First-principles data

Within SevenNet-l3i5 (machine-learned potential), NbRu₅Al₄(110) (P4/mmm, tetragonal) (8.6 Å film) is found to have a specific surface energy of 2.1 J m⁻². Within PET-OMat-S (machine-learned potential), Mn₂Fe₄Ni(112̄0) (R3̄m, rhombohedral) (3.6 Å film) is found to have a specific surface energy of 2.5 J m⁻². Ta₅Ru(010) (Cmmm, orthorhombic) (6.8 Å film) was studied in GGA-PBEsol, where its specific surface energy equals 3.0 J m⁻². MgCd₃S₃Se(010) (Cm, monoclinic) (8.3 Å film) was studied in GGA-PBEsol, where its specific surface energy equals 0.4 J m⁻².